Simulation summary

At the DFT-PBE level, TaNb2N3 [P-3m1] shows a density of states within about 0.2 eV of the Fermi level of 0.456 states/eV per atom.